Computed values

TaPtGe [P4/nmm], at 2 GPa by DFT-PBEsol -> D(E) averaged from about 0.2 eV below to about 0.2 eV above EF 0.668 states/eV per atom
PbSi2 [I-4m2] by DFT-PBE (remark: doubtful) -> D(E) averaged from about 0.2 eV below to about 0.2 eV above EF 0.069 states/eV per atom
B20 manganese monosilicide [P2_13] by DFT-PBE -> D(E) averaged from about 0.2 eV below to about 0.2 eV above EF 0.611 states/eV per atom, spin polarisation near the Fermi level -53.76 %, maximum local spin moment 1.037 Bohr magnetons [observed: ordered moment = 0.4 μB (cubic B20, for Mn, helimagnetic ordered state)]
TaSi [Cmmm] by DFT-PBE -> D(E) averaged from about 0.2 eV below to about 0.2 eV above EF 0.416 states/eV per atom
TiNbRu4Al2 [P4/mmm], under biaxial strain of +2% in the (001) plane, other dimensions fixed by DFT-PBEsol -> D(E) averaged from about 0.2 eV below to about 0.2 eV above EF 0.651 states/eV per atom, strain energy per atom 17.56 meV/atom, direction-averaged in-plane stress σip (positive for tension) 10.02 GPa
MnFe [Pm-3m], +3% uniaxial strain along [111] by DFT-PBEsol -> D(E) averaged from about 0.2 eV below to about 0.2 eV above EF 1.158 states/eV per atom, mean Fermi velocity ⟨vF⟩ 3.056 10⁵ m/s, spin polarisation near the Fermi level 49.58 %, maximum local spin moment 1.655 Bohr magnetons, strain energy per atom 11.26 meV/atom, uniaxial stress (tension positive) 11.13 GPa
Ag2CuSn [Pmn21], -1.5% biaxial strain in the (001) plane by DFT-r2SCAN -> D(E) averaged from about 0.2 eV below to about 0.2 eV above EF 0.253 states/eV per atom, strain energy per atom 2.864 meV/atom, direction-averaged in-plane stress σip (positive for tension) -1.685 GPa
AuInSeTe [R3m] by DFT-r2SCAN -> D(E) averaged from about 0.2 eV below to about 0.2 eV above EF 0.201 states/eV per atom, mean Fermi velocity ⟨vF⟩ 4.409 10⁵ m/s
Pt6Si2Ge [P-6] by DFT-PBE -> D(E) averaged from about 0.2 eV below to about 0.2 eV above EF 0.204 states/eV per atom
titanium arsenide [P6_3/mmc], -1% strain applied along the [1-100] axis by DFT (LDA) -> D(E) averaged from about 0.2 eV below to about 0.2 eV above EF 0.402 states/eV per atom, strain energy per atom 0.779 meV/atom, uniaxial stress (tension positive) -1.567 GPa
Co6PtNi [P-6m2], uniaxial ε_[11-20] = +2%, ε⊥ = 0 by BLYP -> D(E) averaged from about 0.2 eV below to about 0.2 eV above EF 0.697 states/eV per atom, spin polarisation near the Fermi level -53.05 %, maximum local spin moment 1.678 Bohr magnetons
Ta2AsP [Imm2], -1.5% (001) biaxial strain by TPSS -> D(E) averaged from about 0.2 eV below to about 0.2 eV above EF 0.132 states/eV per atom
WTiO4 [Cmmm], 8 GPa by DFT-PBEsol -> D(E) averaged from about 0.2 eV below to about 0.2 eV above EF 0.559 states/eV per atom
PdIrGe [P6_3/mmc], 4 GPa by SCAN -> D(E) averaged from about 0.2 eV below to about 0.2 eV above EF 0.507 states/eV per atom
rock-salt indium(III) arsenide by RPBE -> D(E) averaged from about 0.2 eV below to about 0.2 eV above EF 0.621 states/eV per atom, mean Fermi velocity ⟨vF⟩ 7.920 10⁵ m/s
HfNbTi2Si4 [Pmmm], 10 GPa by LAK -> D(E) averaged from about 0.2 eV below to about 0.2 eV above EF 0.450 states/eV per atom
CoCu2Ni [Cmmm] by DFT-PBE -> D(E) averaged from about 0.2 eV below to about 0.2 eV above EF 1.242 states/eV per atom, mean Fermi velocity ⟨vF⟩ 2.363 10⁵ m/s, spin polarisation near the Fermi level -66.67 %, maximum local spin moment 1.655 Bohr magnetons, ħω_p (directional average) 5.849 eV, orientationally averaged ρλ figure of merit 6.548 10⁻¹⁶ Ω m²
BiAlPAs [P3m1] by DFT-PBE -> D(E) averaged from about 0.2 eV below to about 0.2 eV above EF 0.125 states/eV per atom
CoPtNi2Si4 [Pm] by DFT-PBE -> D(E) averaged from about 0.2 eV below to about 0.2 eV above EF 0.286 states/eV per atom
LaAg2In [Fm-3m], +3% biaxial strain in the (110) plane, other dimensions held by vdW-DF-C09 -> D(E) averaged from about 0.2 eV below to about 0.2 eV above EF 0.429 states/eV per atom, mean Fermi velocity ⟨vF⟩ 5.792 10⁵ m/s, strain energy per atom 21.65 meV/atom, direction-averaged in-plane stress σip (positive for tension) 4.582 GPa
rhombohedral antimony [R-3m], under biaxial strain of +2% in the (0001) plane, other dimensions fixed by DFT-PBE (remark: doubtful) -> D(E) averaged from about 0.2 eV below to about 0.2 eV above EF 0.058 states/eV per atom
AuSn8Sb [C222], +4.5% (100) biaxial strain by DFT-PBEsol (remark: doubtful) -> D(E) averaged from about 0.2 eV below to about 0.2 eV above EF 0.559 states/eV per atom
CsCl-type ruthenium aluminide by revPBE -> D(E) averaged from about 0.2 eV below to about 0.2 eV above EF 0.836 states/eV per atom, mean Fermi velocity ⟨vF⟩ 5.302 10⁵ m/s
famatinite-type Cu3AsSe4, +3% strain applied along the [100] axis by DFT-r2SCAN -> D(E) averaged from about 0.2 eV below to about 0.2 eV above EF 0.265 states/eV per atom, strain energy per atom 2.760 meV/atom, uniaxial stress (tension positive) 1.448 GPa
rutile-type iridium dioxide by DFT-PBE -> D(E) averaged from about 0.2 eV below to about 0.2 eV above EF 0.481 states/eV per atom
Pd3Ni3GeSi2 [P-6], +1% (0001) biaxial strain by SCAN -> D(E) averaged from about 0.2 eV below to about 0.2 eV above EF 0.249 states/eV per atom
titanium [Im-3m] by rev-vdW-DF2 -> D(E) averaged from about 0.2 eV below to about 0.2 eV above EF 2.191 states/eV per atom, mean Fermi velocity ⟨vF⟩ 3.082 10⁵ m/s, energy relative to hcp 100.4 meV/atom
Co3NiGeSi3 [R3], +2% biaxial strain in the (0001) plane, other dimensions held by revTPSS -> D(E) averaged from about 0.2 eV below to about 0.2 eV above EF 0.401 states/eV per atom
NbCo [P-6m2] by DFT (LDA) -> D(E) averaged from about 0.2 eV below to about 0.2 eV above EF 1.404 states/eV per atom, mean Fermi velocity ⟨vF⟩ 3.195 10⁵ m/s, spin polarisation near the Fermi level -1.86 %, maximum local spin moment 0.361 Bohr magnetons
Si2CGe [R3m] by DFT-PBE -> D(E) averaged from about 0.2 eV below to about 0.2 eV above EF 0.215 states/eV per atom, mean Fermi velocity ⟨vF⟩ 6.269 10⁵ m/s
NbWTe4 [P-6m2], +2% biaxial strain in the (0001) plane by rev-vdW-DF2 -> D(E) averaged from about 0.2 eV below to about 0.2 eV above EF 0.544 states/eV per atom, strain energy per atom 8.009 meV/atom, direction-averaged in-plane stress σip (positive for tension) 2.579 GPa
HfSi2CGe2 [Imm2] by optB86b-vdW -> D(E) averaged from about 0.2 eV below to about 0.2 eV above EF 0.358 states/eV per atom